Calculated properties

Zr₂NiIr₃Si₄ (P4̄m2, no. 115) by r2SCAN → field gradient Vzz (Zr) 6.57 ×10²¹ V/m², field gradient's asymmetry (Zr) 0.07, quadrupole coupling size (Zr) 28.0 MHz, highest NQR line (Zr) 8.38 MHz, field gradient Vzz (Ni) -2.38 ×10²¹ V/m², field gradient's asymmetry (Ni) 0.00
HfSnTe₄ (Cmc2₁, no. 36) by r2SCAN+rVV10 → gap slope with pressure -85.8 meV/GPa, calculated gap slope with log volume 2.00 eV, calculated least direct gap slope with log volume 2.67 eV, hydrostatic bulk modulus 23.3 GPa
K₂ZnSi₂O₆ (C222₁, no. 20) by r2SCAN → mean Bader basin volume (K) 19.7 Å³, mean Bader basin volume (Zn) 10.9 Å³, mean Bader basin volume (Si) 2.8 Å³, mean Bader basin volume (O) 16.8 Å³
ZrNiIr₂ (P4/mmm, no. 123) by r2SCAN → states at the Fermi level 0.70 per eV per atom